Simulation summary

When HfTiZr$_2$O$_8$ (#1) is calculated with GGA-PBEsol (remark: doubtful: this method may have relaxed the cell to another structure than the given one), the alloy formation enthalpy from the Pc parent compounds HfZrO$_4$ and TiZrO$_4$ is 13.44 meV/atom.